{"compound": "hydroxylated m-HfO₂(001) at a bridging OH coverage of 7.6 nm⁻²", "system": "Cl atom (in Cl4Ta; bonded to Ta; accepting an H bond from O) of the adsorbed product of the step O-H* + TaCl5 → O-TaCl4* + HCl, adsorbed at a surface density of 0.95 × 10¹⁴ per cm²", "method": "r2SCAN+rVV10", "remark": "the product may have lower forms", "Cl-Ta bond distance [Å]": 2.41, "length of the hydrogen bond accepted from oxygen, measured between H and the acceptor [Å]": 2.53, "Δz above the uppermost heavy atom of the adsorbate-free surface [Å]": 2.7}